Computed values

Within HLE16, Ag2BaSiTeS2Se [No. 8] is found to have a hole conductivity effective mass (directional harmonic mean) of 0.700 m_e.
Bi4SOSe2Cl4 [No. 8] was studied in LDA, where its hole conductivity effective mass (directional harmonic mean) equals 0.881 m_e.
Within PBEsol, ordered Ga0.8Al0.2P0.6As0.4 [No. 160] is found to have a hole conductivity effective mass (directional harmonic mean) of 0.168 m_e, a GH of 47.55 GPa, an E_VRH of 118.8 GPa, an elastic stiffness coefficient c11 of 151.0 GPa and an elastic stiffness coefficient c12 of 47.59 GPa.
Within r²SCAN+SOC, PbThLi2Se4 [No. 10] is found to have a hole conductivity effective mass (directional harmonic mean) of 0.648 m_e.
Within r2SCAN, ordered Ga0.5Al0.5P0.25Sb0.75 [No. 42] is found to have a hole conductivity effective mass (directional harmonic mean) of 0.174 m_e and a maximum phonon frequency at Γ (simulation cell) of 395.9 cm^-1.
BiNbO5 [No. 85] was studied in LDA (remark: doubtful: the gap is so narrow that the bands may be inverted), where its hole conductivity effective mass (directional harmonic mean) equals 2.699 m_e.
Within optB86b-vdW, AgLi5H4At2 [No. 21] is found to have a hole conductivity effective mass (directional harmonic mean) of 0.458 m_e.
WLiRbO4 [No. 82] was studied in r2SCAN (remark: doubtful), where its hole conductivity effective mass (directional harmonic mean) equals 4.558 m_e.
Within mBJ, GaAgMg2Se4 [No. 121] is found to have a hole conductivity effective mass (directional harmonic mean) of 2.232 m_e.
Zr2BiNaO6 [No. 146] was studied in WC, where its hole conductivity effective mass (directional harmonic mean) equals 3.229 m_e.
HfSrP2O8 [No. 147] was studied in BLYP, where its hole conductivity effective mass (directional harmonic mean) equals 2.211 m_e.
WNb2HfO10 [No. 99] was studied in PBEsol (remark: doubtful), where its hole conductivity effective mass (directional harmonic mean) equals 0.595 m_e.
HfIn2MgO6 [No. 146] was studied in LDA (remark: doubtful), where its hole conductivity effective mass (directional harmonic mean) equals 2.579 m_e.
Within rSCAN, Al3BN2P2 [Cm] is found to have a hole conductivity effective mass (directional harmonic mean) of 0.394 m_e.
Within WC, Zn2Sc3InO8 [R-3m] (remark: doubtful) is found to have a hole conductivity effective mass (directional harmonic mean) of 1.613 m_e.
Within PBEsol, ordered Cs1.5Na0.5MoO4 [No. 164] is found to have a hole conductivity effective mass (directional harmonic mean) of 3.678 m_e, a GH of 12.08 GPa, an E_VRH of 31.36 GPa, an elastic stiffness coefficient c11 of 43.27 GPa, an elastic stiffness coefficient c12 of 20.93 GPa and an elastic stiffness coefficient c13 of 9.07 GPa.
InGaLu3N5 [No. 44] was studied in r2SCAN, where its hole conductivity effective mass (directional harmonic mean) equals 0.406 m_e.
Within r2SCAN, La4Te2Se2HF3 [No. 8] (remark: doubtful) is found to have a hole conductivity effective mass (directional harmonic mean) of 0.591 m_e.
Within r2SCAN, Fe3Ru3Zr2HfSi3 [No. 44] is found to have a hole conductivity effective mass (directional harmonic mean) of 0.272 m_e, a maximum phonon frequency at Γ (simulation cell) of 343.6 cm^-1 and an E_mix (ref. ZrRuFeSi and HfRuFeSi, both F-43m) of -0.073 meV/atom.
Within PBEsol, ordered Cs0.5Na0.5ZnP [No. 164] is found to have a hole conductivity effective mass (directional harmonic mean) of 0.201 m_e, a GH of 28.42 GPa, an E_VRH of 69.54 GPa, an elastic stiffness coefficient c11 of 125.2 GPa and an elastic stiffness coefficient c12 of 36.46 GPa.
Na2YBiTeSe3 [Pm] was studied in PBEsol (remark: doubtful), where its hole conductivity effective mass (directional harmonic mean) equals 0.809 m_e.
CdNa2SiSe2Te2 [No. 5] was studied in r2SCAN, where its hole conductivity effective mass (directional harmonic mean) equals 1.033 m_e.
Within PBEsol, AlAsO4 [No. 65] is found to have a hole conductivity effective mass (directional harmonic mean) of 1.243 m_e, a GH of 145.4 GPa, an E_VRH of 357.7 GPa, a VRH Poisson's ratio of 0.230 and a polycrystalline longitudinal sound velocity of 9.034 km s⁻¹.
BaCdOSe [P63mc] was studied in r2SCAN, where its hole conductivity effective mass (directional harmonic mean) equals 0.474 m_e.
Within LDA, ordered Mg0.25Zn0.75Se [No. 156] is found to have a hole conductivity effective mass (directional harmonic mean) of 0.274 m_e.
Within PBEsol, ordered AgIn0.5Al0.5SSe [No. 1] is found to have a hole conductivity effective mass (directional harmonic mean) of 0.331 m_e, a GH of 17.14 GPa, an E_VRH of 46.98 GPa, a VRH Poisson's ratio of 0.370 and a polycrystalline longitudinal sound velocity of 4.058 km s⁻¹.
Within r2SCAN, CoNi2Cs2S4 [No. 69] is found to have a hole conductivity effective mass (directional harmonic mean) of 3.796 m_e, a maximum phonon frequency at Γ (simulation cell) of 379.5 cm^-1 and a largest atomic spin magnetic moment of 1.078 μB.
Within AM05, CdCa4SrTe6 [No. 12] is found to have a hole conductivity effective mass (directional harmonic mean) of 0.331 m_e.
InB5P6 [R3] was studied in r2SCAN, where its hole conductivity effective mass (directional harmonic mean) equals 0.339 m_e.
ordered Mg0.25Zn0.25Cd0.5S0.5Se0.5 [No. 6] was studied in LDA, where its hole conductivity effective mass (directional harmonic mean) equals 0.270 m_e and its E_mix (ref. MgCd3S2Se2 and MgZn3S2Se2, both Pm) equals 12.49 meV/atom.
Within PBEsol, AgScBa2O4 [No. 123] is found to have a hole conductivity effective mass (directional harmonic mean) of 0.868 m_e, a GH of 35.22 GPa, an E_VRH of 93.73 GPa, an elastic stiffness coefficient c11 of 173.9 GPa and an elastic stiffness coefficient c12 of 50.79 GPa.
Within PBEsol, ordered Mg0.2Cd0.8Se0.2S0.8 [No. 82] is found to have a hole conductivity effective mass (directional harmonic mean) of 0.365 m_e, a GH of 17.12 GPa, an E_VRH of 46.78 GPa, an elastic stiffness coefficient c11 of 76.77 GPa, an elastic stiffness coefficient c12 of 46.35 GPa and an elastic stiffness coefficient c13 of 51.97 GPa.